Calculated properties

F<sub>8</sub>Na<sub>3</sub>Re [I4/mmm] by HSE06 hybrid DFT -> calculated minimum direct band gap 3.92 eV
Nd6PuO12 [R-3] by r2SCAN meta-GGA (remark: 4f levels left out) -> calculated minimum direct band gap 1.01 eV, bandgap calculated with spin–orbit coupling (SOC) 0.89 eV
CaCuS<sub>3</sub>Y [Pnma] by HSE06 hybrid DFT -> calculated minimum direct band gap 2.09 eV, bandgap calculated with spin–orbit coupling (SOC) 2.09 eV
C<sub>9</sub>H<sub>17</sub>B<sub>10</sub>NO [P-1] by HSE06 hybrid DFT -> calculated minimum direct band gap 4.62 eV, bandgap calculated with spin–orbit coupling (SOC) 4.62 eV